Simulation summary

[r²SCAN] Ag2Pt5Pd4 [C2/m, #12]: electronic density of states at the Fermi level N(E_F) = 1.13 per eV per atom
[r²SCAN+rVV10] Bi2Ba [C2/m, #12]: absorption cross section per particle volume (C_abs/V) for a small sphere immersed in water, 400 to 700 nm = 16 μm²/μm³, absorption cross section per particle volume (C_abs/V) for a small sphere immersed in water, 700 to 1350 nm = 5.1 μm²/μm³